Compound & Symmetry & System & experimental value & Theory & Remark & Computed band gap [eV] \\
\hline
Pb$_3$S$_2$Se & P$\bar{3}$m1, trigonal & - & - & GGA-PBEsol & - & 0.19 \\
orthorhombic lead(II) oxide & - & atomically thin sheet, 1-layer & bulk PbO (orthorhombic, Pbcm): band gap 2.7 eV (indirect) & HSE06@PBE & - & 3.75 \\
GaAl$_4$P$_2$Sb$_3$ (11$\bar{2}$0) surface & R3m, rhombohedral & thickness t = 6.2 Å & - & PBE+D3 & doubtful: so small a gap may close between the k-points & 0.02 \\
Sn$_2$Pb$_6$Se$_5$Te$_2$S & Pm, monoclinic & - & - & r²SCAN & - & 0.42 \\
CsCl-type cesium bromide & - & - & band gap 7.3 eV & HSE06@PBE & - & 5.78 \\
Pb2CGe & R3m & (11-20) surface, 4.9 Å film & - & GGA-PBEsol & - & 0.00 \\
wurtzite SiGe & P63mc & (11-20) surface, 11.9 Å film, hydrogen-capped & Si0.5Ge0.5 (alloy, amorphous): optical gap 1.45 eV (film, hydrogenated a-Si,Ge:H, about 50 at.% Ge, glow discharge, Tauc plot) & HSE06@PBE & - & 1.74 \\
ZnSiPAs & - & (11$\bar{2}$0)-cut slab, thickness: approx. 8 Å, indexing: ordered cell & - & GGA-PBEsol & - & 0.28 \\